First-principles data

At the RPBE on r²SCAN geometries level, vacancy-assisted platinum migration in IrO<sub>2</sub> (P4<sub>2</sub>/mnm) (substitutional on the Ir site, paired with V_Ir) (remark: not checked against measurements; a structure wasn't relaxed in its final electronic state; activation energies built on it missed their lab check) shows a migration barrier in all three dimensions of 4.05 eV and a highest transition-state energy among the impurity hops, referenced to the ground-state impurity–vacancy complex of 3.24 eV.
According to optB86b-vdW on r²SCAN geometries, vacancy-assisted beryllium migration in TaC (Fm-3m) (substitutional on the Ta site, paired with V_Ta) (remark: not checked against measurements; the lowest pair isn't fully relaxed; activation energies built on it missed their lab check) has a migration barrier in all three dimensions of 4.17 eV and a highest transition-state energy among the impurity hops, referenced to the ground-state impurity–vacancy complex of 4.17 eV.
At the PBEsol on r²SCAN geometries level, Fe migration by the vacancy mechanism in ZrN (Fm-3m) (on Zr's site, paired with a vacancy of Zr) (remark: not checked against measurements; activation energies built on it missed their lab check) shows a migration barrier in all three dimensions of 2.96 eV and a highest transition-state energy among the impurity hops, referenced to the ground-state impurity–vacancy complex of 2.96 eV.
At the PBEsol on r²SCAN geometries level, vacancy-assisted magnesium migration in Zr (P6<sub>3</sub>/mmc) (substitutional on the Zr site, paired with V_Zr) (remark: not checked against measurements) shows a barrier to migration parallel to the (001) plane of 0.67 eV, an upper limit on the migration energy for diffusion in all three dimensions of 0.67 eV, a highest transition-state energy among the impurity hops, referenced to the ground-state impurity–vacancy complex of 0.69 eV and a solute–vacancy binding energy (positive = attractive) of 0.03 eV.
At the RPBE level, diffusion of the pair of substitutional Ru and a vacancy on Si sites along the (112)[1-10] symmetric tilt grain boundary in C11b WSi2 (remark: not checked against measurements) shows a migration barrier E<sub>m</sub>, [1-10] direction of 2.10 eV, a migration barrier E<sub>m</sub>, [11-1] direction of 2.23 eV, a migration barrier along the easiest direction, referenced to bulk of 1.19 eV and a migration barrier in the easiest direction minus the bulk's, plus the segregation energy of -1.21 eV.
According to RPBE on r²SCAN geometries, vacancy-assisted gold migration in RhAl (Pm-3m) (substitutional on the Rh site, paired with V_Rh) (remark: not checked against measurements; an upper bound; activation energies built on it missed their lab check) has a migration barrier in all three dimensions of 3.22 eV and a highest transition-state energy among the impurity hops, referenced to the ground-state impurity–vacancy complex of 2.12 eV.
At the r²SCAN level, Na migration by the vacancy mechanism in Nb (Im-3m) (on Nb's site, paired with a vacancy of Nb) (remark: not checked against measurements) shows a migration barrier in all three dimensions of 0.75 eV, a highest transition-state energy among the impurity hops, referenced to the ground-state impurity–vacancy complex of 0.07 eV and a solute–vacancy binding energy (positive = attractive) of 0.59 eV.
At the GGA-PBEsol level, S migration by the interstitial mechanism in wurtzite BeO (P63mc) (path: the lowest for long-range travel, charge -2) (remark: not checked against measurements) shows an E<sub>m</sub> of 3.34 eV, a ΔV<sub>m</sub> (> 0 if the migration barrier rises under compression) of 2.9 Å³, a rate of change of the diffusion barrier with equibiaxial tensile strain in the (001) plane of -217 meV/%, a minimum strain derivative of the migration barrier over orientations, uniaxial stress along [100] (tensile strain positive) of -204 meV/% and a highest change in migration barrier per unit tensile strain over all orientations, uniaxial stress along [100] of 70 meV/%.